Si(100)-(2×1), with one H on each dimer atom, after adsorbing 3.4 HCl per nm², 1.18 nm² cell by r2SCAN+rVV10 (remark: a rebuilt layer, which a real surface needn't reach; from a provisional projection) => mean H-Si ICOHP (added H bonded to 1 Si) -6.05 eV, mean H-Si bond order ICOBI (added H bonded to 1 Si) 0.92